Computed values

a-Hf0.78Ba0.22O1.78 / r2SCAN+rVV10 (remark: a learned potential made the glass; this method failed its lab check; its conductivities tend to be low) / κAF at 100 K: 0.361 W m-1 K-1 / κAF at 150 K: 0.476 W m-1 K-1 / κAF at 200 K: 0.561 W m-1 K-1 / κAF at 250 K: 0.623 W m-1 K-1 / κAF at 400 K: 0.723 W m-1 K-1 / κAF at 500 K: 0.753 W m-1 K-1
a-Si0.55Ge0.45O2 / r2SCAN+rVV10 (remark: a learned potential made the glass; the cells have voids; this method failed its lab check; its conductivities tend to be low) / κAF at 600 K: 0.792 W m-1 K-1
amorphous La36Si34Al30 oxynitride with 15% N / r2SCAN+rVV10 (remark: a learned potential made the glass; this method failed its lab check; its conductivities tend to be low) / κAF at 600 K: 0.857 W m-1 K-1
a-Zn0.55Ga0.28Zr0.17O1.31 / r2SCAN+rVV10 (remark: a learned potential made the glass; this method failed its lab check; its conductivities tend to be low) / κAF at 100 K: 0.474 W m-1 K-1 / κAF at 150 K: 0.624 W m-1 K-1 / κAF at 200 K: 0.725 W m-1 K-1 / κAF at 250 K: 0.795 W m-1 K-1 / κAF at 400 K: 0.902 W m-1 K-1 / κAF at 500 K: 0.934 W m-1 K-1
a-Hf0.6Zr0.33Sr0.07O1.93 / r2SCAN+rVV10 (remark: a learned potential made the glass; this method failed its lab check; its conductivities tend to be low) / κAF at 100 K: 0.409 W m-1 K-1 / κAF at 150 K: 0.574 W m-1 K-1 / κAF at 200 K: 0.696 W m-1 K-1 / κAF at 250 K: 0.784 W m-1 K-1 / κAF at 400 K: 0.923 W m-1 K-1 / κAF at 500 K: 0.966 W m-1 K-1
a-La0.73Hf0.27OxNy (N/(N+O) = 0.06) / r2SCAN+rVV10 (remark: a learned potential made the glass; this method failed its lab check; its conductivities tend to be low) / κAF at 100 K: 0.423 W m-1 K-1 / κAF at 150 K: 0.556 W m-1 K-1 / κAF at 200 K: 0.645 W m-1 K-1 / κAF at 250 K: 0.703 W m-1 K-1 / κAF at 400 K: 0.786 W m-1 K-1 / κAF at 500 K: 0.810 W m-1 K-1
amorphous As12Te50S38 / r2SCAN+rVV10 (remark: a learned potential made the glass; this method failed its lab check; its conductivities tend to be low) / κAF at 600 K: 0.141 W m-1 K-1
a-Sn0.54Mg0.26Ga0.2O1.64 / r2SCAN+rVV10 (remark: a learned potential made the glass; this method failed its lab check; its conductivities tend to be low) / κAF at 100 K: 0.446 W m-1 K-1 / κAF at 150 K: 0.612 W m-1 K-1 / κAF at 200 K: 0.729 W m-1 K-1 / κAF at 250 K: 0.810 W m-1 K-1 / κAF at 400 K: 0.938 W m-1 K-1 / κAF at 500 K: 0.977 W m-1 K-1
a-Ge25Sb20Te55 / r2SCAN+rVV10 (remark: a learned potential made the glass; this method failed its lab check; its conductivities tend to be low) / κAF at 600 K: 0.156 W m-1 K-1
a-Si0.58Al0.33Ca0.09O1.745 / r2SCAN+rVV10 (remark: a learned potential made the glass; this method failed its lab check; its conductivities tend to be low) / κAF at 100 K: 0.457 W m-1 K-1 / κAF at 150 K: 0.647 W m-1 K-1 / κAF at 200 K: 0.780 W m-1 K-1 / κAF at 250 K: 0.876 W m-1 K-1 / κAF at 400 K: 1.04 W m-1 K-1 / κAF at 500 K: 1.10 W m-1 K-1
a-Si–C (60 at.% Si and 40 at.% C, 2.468 g/cc) / r2SCAN+rVV10 (remark: a learned potential made the glass; this method failed its lab check; its conductivities tend to be low) / κAF at 100 K: 0.413 W m-1 K-1 / κAF at 150 K: 0.625 W m-1 K-1 / κAF at 200 K: 0.766 W m-1 K-1 / κAF at 250 K: 0.858 W m-1 K-1 / κAF at 400 K: 0.991 W m-1 K-1 / κAF at 500 K: 1.03 W m-1 K-1
amorphous As10Ge6Te76Se8 / r2SCAN+rVV10 (remark: a learned potential made the glass; this method failed its lab check; its conductivities tend to be low) / κAF at 600 K: 0.138 W m-1 K-1